Calculated properties

Q: What does DFT-PBEsol give for trigonal Ir₆Fe₃GeSi₂ (P3̄m1) (remark: doubtful)?
A: The mean density of states in a window of roughly ±0.4 eV centred on EF is 0.886 states/eV per atom.

Q: What does r2SCAN+D3(BJ)+SOC give for delta-MoN (P63mc) (+1.5% biaxial strain in the (0001) plane)?
A: The mean density of states in a window of roughly ±0.4 eV centred on EF is 0.359 states/eV per atom.

Task: estimate the TPSS result for Pb3C2Ge (P3m1).
Answer: mean density of states in a window of roughly ±0.4 eV centred on EF 0.274 states/eV per atom

Task: estimate the DFT-r2SCAN result for tetragonal La₂YTi₃O₉ (lanthanum yttrium titanium oxide) (P4/mmm).
Answer: mean density of states in a window of roughly ±0.4 eV centred on EF 0.402 states/eV per atom